First-principles data

Task: estimate the optB88-vdW//rev-vdW-DF2 result for the reaction Al(CH3)3Cl* → Al(CH3)3* + Cl* on W(110) (remark: this method puts whole depositions too far uphill; a bond is so stretched that an adsorbate may be little more than its pieces).
Answer: reaction energy (each species adsorbed separately) 0.07 eV

Q: What does optB88-vdW//rev-vdW-DF2 give for the reaction Mo(NH2)F6* + H* → Mo(NH2)F5* + HF* on Mo/N-terminated β-Mo2N(001) (remark: this method puts whole depositions too far uphill)?
A: The reaction energy (each species adsorbed separately) is 0.47 eV.